Computed values

Calculations on Sc₄AsSb₂Bi in P2/m, no. 10 (under biaxial strain of -3.6% in the (001) plane) with PET-OMAD-S (machine-learned potential) yield a lowest zone-centre optic mode frequency (negative when imaginary) of 67.35 cm⁻¹.

With MACE-MPA-0 (machine-learned potential), we obtain for CdMg₂Cu₂ in I4/mmm, no. 139 a lowest zone-centre optic mode frequency (negative when imaginary) of 52.57 cm⁻¹.

With PET-MAD-S 1.6 (machine-learned potential), we obtain for Ge5SSe2Te2 in Cm a lowest zone-centre optic mode frequency (negative when imaginary) of 44.18 cm⁻¹.

With rev-vdW-DF2, we obtain for Hg₂GeTe₄ in I-4, no. 82 a lowest zone-centre optic mode frequency (negative when imaginary) of 31.13 cm⁻¹.